Within DFT-PBE, GaBAl4N6 (Cm) (remark: doubtful: the cell and its end members may not have kept one structure) is found to have an energy relative to the composition-weighted average of GaAl2N3 and BAl2N3 in their Cm forms of 58.10 meV/atom.